Computed values

zircon-type AsO4Y [#141] by r2SCAN meta-GGA → calculated density 4.81 g/cm³, energy above the convex hull of competing phases -191 meV per atom, cohesive energy per atom 5.68 eV per atom [expt.: density = 4.87 g/cm³ (chernovite)]
CsRuS2 [#15] by r2SCAN meta-GGA → highest magnetic moment on any atom 0.81 Bohr magnetons, spontaneous magnetization 0.00 T, min(E_non-FM) − E_FM -36 meV per magnetic atom
USb2O6 [C2/m] by a fit to the RPA's screening (on r2SCAN's bands) → inverse screening length 1.37 Å⁻¹
Ca3Zr2O7 [Cmcm] by r2SCAN meta-GGA → calculated density 4.20 g/cm³, energy above the convex hull of competing phases 61 meV per atom, cohesive energy per atom 6.60 eV per atom
Cd2MgS3 [#36], gap: HSE06, wavelength: 450, thickness: 500 by r2SCAN with independent particles and HSE06's gap, where absorption reaches 1 per μm → E(α = 1 μm⁻¹) 2.96 eV
AlNOZn [#29] by HSE06 hybrid DFT → calculated VBM–CBM gap 3.67 eV
NiPTe3 [#12] by HSE06 hybrid DFT → calculated VBM–CBM gap 0.80 eV
Sr4Ta2O9 [P-3c1], compare: structure by DFT-LDA → LDA equilibrium volume 14.54 Å³/atom, LDA formation energy -3.311 eV per atom
ZnAlSbTe [R3m] by DD-RSH-CAM → calculated DD-RSH-CAM band gap 2.30 eV
As2InK2Na [#72] by HSEsol → calculated VBM–CBM gap 1.35 eV
HfIr2Ni [#123] by r2SCAN meta-GGA → E_form -0.72 eV per atom
Sc2In4O9 [P-3c1] by r2SCAN meta-GGA → G-modulus 73 GPa, Young's modulus E 192 GPa
CdHgMg14O16 [#123] by HSE06 hybrid DFT → volume 10.0 Å³/atom
AgNSc3 [#221], (100)-oriented surface by r2SCAN meta-GGA → surface formation energy 1.31 J/m2
CaFe2O4-type CaGa2O4, (101)-oriented surface, atoms: as cut by r2SCAN+rVV10 → VBM depth below vacuum (semi-local functional) 8.40 eV, electron affinity (semilocal DFT) 4.29 eV
Na3ScCl6 [P21/c] by r2SCAN+rVV10 → magnetic moment 0.00 μB/atom